Simulation summary

- interstitial hydrogen close to the interface between Al2O3 and In0.5Ga0.5As(110), 6.0 Å into the amorphous Al2O3 from interface 2, the lower (110) face of In0.5Ga0.5As against Al2O3, bonded to 1 O at charge +1, bonded to 2 Al at charge -1: r2SCAN (remark: one site in one model; one charge is only metastable; includes a wider rearrangement of the stack; its depth differs with its charge; the same calculation in HSE06 missed its lab check) E(+1/-1) − E_V, with E_V of In0.5Ga0.5As -0.08 eV
- an As vacancy near the interface of pseudomorphic In0.5Ga0.5As on InP(001), 3.7 Å into the In0.5Ga0.5As from interface 1, at a site bonded to 2 Ga + 2 In: HSE06 (remark: one site in one model; one charge is only metastable; this method missed its lab check) E(+3/+1) − E_V, with E_V of In0.5Ga0.5As -0.24 eV, conduction band minimum of In0.5Ga0.5As minus the (+3/+1) charge transition level 0.76 eV, E(+3/+1) − E_V, with E_V of InP 0.22 eV, conduction band minimum of InP minus the (+3/+1) charge transition level 1.10 eV, E(+2/+1) − E_V, with E_V of In0.5Ga0.5As -0.54 eV, conduction band minimum of In0.5Ga0.5As minus the (+2/+1) charge transition level 1.05 eV